Calculated properties

α-cristobalite SiO2(101) with 4.9 single silanols per nm², reaction O-SiH3* + O → O-SiH2* + OH (hydrogen abstraction by a radical; following O-H* + SiH3(NiPr2) → O-SiH3* + HNiPr2; the grafted Si is bonded to one O of the surface), 1.63 nm² cell
functional: HSE06-D3(BJ)//r2SCAN+rVV10
remark: not checked against measurements; its electronic state is in doubt
reaction energy from isolated reactants to adsorbed products (before desorption): -0.95 eV
desorption energy E_des of the gaseous product: 0.41 eV

the reaction Hf(N(CH3)2)2(NH2)(Cp)* + H* → Hf(N(CH3)2)(NH2)(Cp)* + HN(CH3)2* on Hf/N-terminated HfN(100)
functional: rev-vdW-DF2
remark: this method puts whole depositions too far uphill
energy change of the surface reaction, each species adsorbed on its own: 0.24 eV